DFT results

Crystal  System  Functional  Remark  Result
OH-terminated amorphous SiO₂ (4.1 OH nm⁻²)  full inhibitor layer of trimethoxy(phenyl)silane (bound by SiPh(OMe)3 + H* → SiC8H11O2* + CH4O), grafting density 2.1 molecules/nm², 1.45 nm² simulation cell  HSE06-D3(BJ)//r²SCAN+rVV10  r2SCAN+rVV10 missed its lab check on layers' densities and losses; one patch of a glass that a learned potential made; the slab has a lower form; this layer may not form  average reaction energy per molecule -0.91 eV; reaction energy of re-inserting the least stable molecule into the layer -1.11 eV
Al(CH₃)F₂_ads on molybdenum (111)  -  detailed balance with unit sticking on r²SCAN+rVV10//rev-vdW-DF2  the same calculation in rev-vdW-DF2 missed its lab check on binding energies  log₁₀ of the desorption rate coefficient in s⁻¹ at 200 °C -19.7; log₁₀ of the desorption rate coefficient in s⁻¹ at 300 °C -13.2; log₁₀ of the desorption rate coefficient in s⁻¹ at 400 °C -8.6
OH-terminated amorphous HfO₂ (6.7 OH nm⁻²)  (cyclopentadienyl)tris(dimethylamido)hafnium adsorbed on a full inhibitor layer of butyltrihydroxysilane (bound by Si(nBu)(OH)3 + OH* → SiC4H11O3* + H2O; 4.2 per nm²), surface cell area 1.19 nm²  optB88-vdW//r²SCAN+rVV10  not checked against measurements; one patch of a glass that a learned potential made; the reference layer relaxed to a lower form  molecular E_ads, negative for exothermic adsorption -1.10 eV
2-atom Ni cluster on the bare NiAl(110) surface  lowest-energy geometry found, no chemical reaction with the support  RPBE  the same calculation in r2SCAN+rVV10 missed its lab check  cluster binding energy per atom vs. separated adatoms on the surface (positive = bound) 0.07 eV; ΔE for detaching one adatom to infinite separation on the surface 0.15 eV; E/atom above the bulk metal 0.82 eV; average binding energy per atom of the supported cluster, free-atom reference (positive = bound) 3.31 eV
gas-phase reaction Si(CH3)3(N(CH3)2) + cyclo[OSiH2OSiH2OSiH2OSiH2] → Si(CH3)3(OSiH2OSiH2OSiH2OSiH2N(CH3)2)  second reactant: a molecular model of a siloxane ring of four Si; surface modeled: silica  transition-state theory with Eckart tunneling on ωB97M-V//ωB97X-D3(BJ)  not checked against measurements  base-10 logarithm of the limiting high-pressure rate constant k_∞ in cm³ molecule⁻¹ s⁻¹ at 100 °C -31.5; base-10 logarithm of the limiting high-pressure rate constant k_∞ in cm³ molecule⁻¹ s⁻¹ at 200 °C -28.6; base-10 logarithm of the limiting high-pressure rate constant k_∞ in cm³ molecule⁻¹ s⁻¹ at 300 °C -26.7; base-10 logarithm of the limiting high-pressure rate constant k_∞ in cm³ molecule⁻¹ s⁻¹ at 400 °C -25.3
antipolar orthorhombic ZrO₂ (space group Pbca) in which aluminum and gadolinium substitute for 3.12% and 3.12% of the cations, respectively, and 1.56% of the oxygen sites are left empty to compensate  unstressed, disorder represented by a single Zr₃₀AlGdO₆₃ quasirandom cell  r²SCAN+rVV10  not checked against measurements  short lattice constant of the pseudocubic cell 5.039 Å; intermediate-length cell edge in the pseudocubic setting 5.094 Å; largest pseudocubic lattice parameter 5.254 Å
Si–N hydrolysis (cluster: Si(NH₂)₃-NHCH₃, model for: SiCN, reagent and solvent: water)  neat H₂O, associative path, 3 added explicit H₂O  LC-ωPBE-D3(BJ)/SMD//B3LYP-D4  this method missed its lab check  Gibbs free energy of the reactant complex relative to the separated reactants at 25 °C 4.7 kJ/mol; free energy of the Si–O bond-forming transition state TS1 relative to the isolated reactants at 25 °C 60.6 kJ/mol; ΔG_IM relative to the sum of the isolated reactants (adduct intermediate, T = 25 °C) -14.3 kJ/mol; Gibbs free energy change ΔG on going from the separated reactants to the second TS (Si–N scission) at 25 °C -4.7 kJ/mol; relative free energy of the product complex (PC) at 25 °C, with the sum of the isolated reactants set to zero -62.7 kJ/mol
Cu(110) slab, initially bare, with F surface coverage of 5.6 atoms per square nanometre  reaction 1/2 F2(g) → F(surface), 0.72 nm² supercell  r²SCAN+rVV10  this method missed its lab check  ΔE_r averaged over coverage from 0 to this value -3.43 eV; mean energy change of the reaction on going from 2.8 nm⁻² to this coverage -3.39 eV
RuCl₄ + Al → RuCl₃ + AlCl reaction with all species adsorbed on Ru(0001)  -  rev-vdW-DF2  this method puts whole depositions too far uphill  reaction energy at infinite separation of the adsorbed species -0.17 eV
otherwise Br-covered Si(001)-2×1  reaction Si2H6(g) → SiH3* + SiH3* (dissociative adsorption) at the two atoms of one dimer (bare Si and bare Si), 2.36 nm² cell  r²SCAN+rVV10  -  zero-point vibrational energy (ZPVE) correction to the barrier height, measured from the adsorbed state -0.03 eV; ZPE(TS) − ZPE(separated reactants) 0.01 eV; zero-point energy correction to the adsorption energy before reaction 0.04 eV; ΔE_ZPE of the product state, referenced to the separated reactants 0.09 eV
wurtzite AlN with Mg on 4.17% of the cation sites and Ta on 2.08% of the cation sites  stress-free, one quasi-random Al45Mg2TaN48 cell, uniform polarization reversal through the layered hexagonal structure  r²SCAN+rVV10  this method missed its lab check; real films switch at far lower fields  intrinsic switching field from the maximum slope of the energy path, forward 27.4 MV/cm; intrinsic coercive field from max. dE/dP along the path, backward switching 27.4 MV/cm
the gas-phase reaction [SiMe2]2 → 2 SiMe2  -  CCSD(T)//PBE0-D3(BJ)  not checked against measurements  ΔH_diss(298 K) 219.2 kJ/mol
(001)-oriented SrRuO₃/P4mm-BaTiO₃/SrRuO₃ heterostructure with SrO-terminated electrodes under short-circuit boundary conditions  25 cation planes thick, ending in TiO2, cubic perovskite SrRuO3 strained to fit the film, abrupt single-domain model, planes counted from the interface that the polarization points away from  r²SCAN+rVV10  not checked against measurements  avg. cation Bader charge, cation plane no. 25 2.28 e
amorphous oxide with a metal composition of In:Ga:Zn = 1:3:6  O atom (bonded to 1 Ga and 2 Zn at 1.83 to 1.95 Å), sample 3, generated by quenching, no defect introduced  r²SCAN with semicore states  such values missed their lab check; a learned potential made the glass  C_Q (e²qQ/h) of ¹⁷O 4.61 MHz
CH₃NH₂* → CH₃NH* + H* on C49 TiSi₂(021) (Si-terminated, a < c < b setting)  -  harmonic transition-state theory on RPBE//rev-vdW-DF2  -  log10 k_f(200 °C) in s⁻¹ 4.0; log10 k_f(300 °C) in s⁻¹ 5.4; log10 k_f(400 °C) in s⁻¹ 6.4; log10 of the reverse rate coefficient in s⁻¹ per surface site at 300 °C, for unit coverages of the reacting species 0.1; log10 of the reaction probability per gas-surface collision at 300 °C -7.1
gas-phase reaction InHI₂⁻ → InI₂⁻ + H  -  ωB97M-V//ωB97X-D3(BJ)  not checked against measurements  D(0 K) 1.29 eV